rVV10 run on Fe1 Rh1 Se2 (space group P-4m2) finished: lattice constant a = 3.864 Å, lattice constant c = 5.376 Å
r²SCAN run on Al2 Ga3 In3 P8 (space group P222), boron substituting for aluminum, 1/4 substitution finished: lattice constant a = 5.562 Å, lattice constant b = 5.597 Å, lattice constant c = 11.08 Å, mean distance from the doped site to its 4 nearest neighbours = 2.073 Å, change in volume per atom = -3.177 %